Co3Cu5 (R-3m), (11-20) surface, 3.7 Å film by DFT-r2SCAN => work function 4.38 eV
(100)-oriented monoclinic V₂PtNi₈ surface (C2/m), 12.4 Å slab by DFT-r2SCAN => work function 4.73 eV
(010)-oriented monoclinic La₃Au₂Si₄ surface (C2/m), 6.4 Å slab by BEEF-vdW => work function 3.71 eV
VMoRu (P4/nmm), (001) surface, 9.2 Å film by r2SCAN+SOC => work function 3.98 eV
Y3PtIn3Sn2 (P-62m), (10-10) surface, 13.0 Å film by r2SCAN+D3(BJ)-ATM => work function 3.54 eV
PtNi2Si4 (R-3m), (11-20) surface, 9.2 Å film by DFT-r2SCAN => work function 4.95 eV
(11-20)-oriented trigonal PdPtGe surface (P3m1), 4.1 Å slab by DFT-r2SCAN => work function 4.88 eV
CaNiCN, (100) slab, slab thickness of about 9 Å, surface indexed in the ordered cell by DFT (LDA) => work function 3.24 eV
(100)-oriented monoclinic CoVS₃ surface (P2₁/m), 5.8 Å slab by r2SCAN+rVV10 => work function 5.84 eV
(11-20)-oriented rhombohedral MgZr₃Rh₄ surface (R-3m), 9.1 Å slab by DFT-r2SCAN => work function 4.10 eV
(100)-oriented orthorhombic CaAuIn surface (Pnma), 7.3 Å slab by HSE12 => work function 2.79 eV
(100)-oriented tetragonal W₂RuNi surface (I4/mmm), 5.7 Å slab by DFT-r2SCAN => work function 4.47 eV
(10-11)-oriented rhombohedral Au₄Zn surface (R-3m), 5.0 Å slab by DFT-HSE06 => work function 4.71 eV
(11-20)-oriented trigonal Ta₂NbWC₂ surface (P3m1), 6.2 Å slab by DFT-r2SCAN => work function 3.63 eV
HfPd3 (R-3m), (0001) surface, 11.5 Å film by DFT-HSE06 => work function 4.88 eV
(10-10)-oriented rhombohedral Ti₃N surface (R-3c), 7.3 Å slab by DFT-r2SCAN => work function 3.17 eV